DFT results

GGA-PBEsol gives NaSn₂As₃ (space group Cmc2₁) a heat of formation of -0.1 eV/atom.
HSE06+D3 predicts that cesium silver antimony chloride double perovskite (space group Fm-3m) has a heat of formation of -1.5 eV/atom.
optB86b-vdW gives Pd3W4S14 (space group P312) a heat of formation of -0.6 eV/atom.
GGA-PBE predicts that Re₂AlSi₂ (space group I4/mmm) has a heat of formation of -0.4 eV/atom.
r²SCAN predicts that CsOCN (space group Ima2) has a heat of formation of -1.1 eV/atom.
r²SCAN predicts that Mg₅Ga₃ (space group Pnma) has a heat of formation of -0.1 eV/atom.
r2SCAN+rVV10 gives Rb3BP2 (space group C2/c) a heat of formation of -0.5 eV/atom.
r²SCAN gives Nb₅Se₂S₂ (space group C2/m) a heat of formation of -0.9 eV/atom.